Calculated properties

MACE-MPA-0 (machine-learned potential) run on CoAgAl2 (space group P4/mmm), (110) surface, 4.1 Å film finished: specific surface energy = 1.43 J m⁻²
PBE run on InGaPAs (space group P3m1), (11-20) surface, 8.1 Å film (remark: doubtful: it includes the strain energy of another functional's geometry) finished: specific surface energy = 0.48 J m⁻²